DFT results

- hexagonal Co-Pd-Cu compound Co$_4$PdCu (No. 174): HSE06 (remark: doubtful: it includes the strain energy of another functional's geometry) formation energy 0.0 eV per atom
- 2H-copper aluminum oxide, uniaxial [11$\bar{2}$0] strain of +2.4%: mTASK electron effective mass 0.73 electron masses
- orthorhombic TlVF$_8$ (thallium vanadium fluoride) (No. 38), uniaxial [001] strain of -1%: HSE06 volume 14 Å³ per atom
- monoclinic C$_2$H$_9$N$_4$Se$_4$P (No. 9): mBEEF computed smallest direct gap 2.704 eV
- tetragonal Ir$_2$NbGe$_2$ (iridium niobium germanide) (No. 139): PET-OMat-S (machine-learned potential) formation energy -0.1 eV per atom
- tetragonal MgAs$_2$O$_6$ (No. 113): SCAN electron effective mass 0.24 electron masses
- orthorhombic HgPb$_3$Se$_2$Te$_2$ (No. 65), ε$_{biax}$ = -2.4% in the (010) plane: SevenNet-l3i5 (machine-learned potential) volume 30 Å³ per atom
- orthorhombic Fe$_5$Ni$_4$Si$_3$ (iron nickel silicide) (No. 44), Imm2 ordering, 83% unlike pairs: PBEsol formation energy -0.3 eV per atom
- orthorhombic lead selenide (PbSe) (No. 63): r²SCAN+rVV10 computed smallest direct gap 1.174 eV; vs experimental value: PbSe (rocksalt, Fm-3m): smallest direct gap 0.29 eV (300 K)
- rhombohedral Sc$_4$PtNi$_2$Ge (scandium platinum nickel germanide) (No. 166): PBEsol bulk modulus 121 GPa
- monoclinic YNbSe$_4$ (yttrium niobium selenide) (No. 15): HSE06 computed band gap 0.4 eV
- monoclinic YO$_2$ (yttrium oxide) (No. 12): r2SCAN formation energy -3.3 eV per atom